Calculated properties

According to PBEsol, Au replacing Pt (Au_Pt) in skutterudite ThPt4Ge12 (1 out of 8) has a density of states within about 0.4 eV of the Fermi level of 0.421 states/eV per atom.

According to PBEsol, orthorhombic Rh2AgZn3 (space group Cmmm) has an elastic Debye temperature of 368.6 K.

At the r²SCAN+rVV10 level, a neutral Si-on-Pt antisite (5-fold site) in La2VPt3Si4 (space group P-4m2) (30-atom cell, from the pure elements) (remark: doubtful: it includes the strain energy of another functional's geometry) shows a formation energy of 1.73 eV.

According to HSE06, tetragonal Pd5Au2Sb(100) (space group I4/mmm) (t_film = 6.1 Å) has a calculated band gap of 0.00 eV.

According to PBEsol, tetragonal HfNbSn (space group I4/mmm) has a density of states within about 0.2 eV of the Fermi level of 0.510 states/eV per atom.

At the RPA@r²SCAN level, hexagonal V4Ni3 (space group P6/mmm) shows a formation energy of -0.17 eV per atom.

According to PET-MAD-S 1.6 (machine-learned potential), triclinic AgAu5Sn4Sb4 (space group P-1) has a shear modulus (Hill average) of 21.00 GPa, a Young's modulus (Hill average) of 57.21 GPa, a highest zone-centre vibration of the computed cell of 157.4 cm⁻¹, a Poisson's ratio (Hill average) of 0.362, a longitudinal speed of sound in a polycrystal of 3.128 km/s and a transverse speed of sound in a polycrystal of 1.453 km/s.

At the TM level, orthorhombic SrHN(100) (space group Cmcm) (t_film = 12.9 Å) shows an electron affinity of 1.42 eV.

According to HSE12, tetragonal Fr2PoCl4Br2(100) (space group I4/mmm) (t_film = 7.7 Å) has an electron affinity of 3.18 eV.

According to PBEsol, the (100) surface of TiFe2Al5 (space group I4/mmm) (5.9 Å film) has a work function of 4.46 eV.

At the rev-vdW-DF2 level, a neutral Pt-site vacancy (V_Pt) (site 1 of 4) in tetragonal Ti2Pt9Ge (space group P4/mmm) (24-atom supercell, referenced to the pure elements) (remark: doubtful: it includes the strain energy of another functional's geometry) shows a formation energy of 0.72 eV.

At the r²SCAN level, N replacing C (N_C) (next to 3 Ge and 1 Si) in monoclinic Ge3SiC (space group Cm) (1 out of 6) shows a substitution energy of -0.17 eV.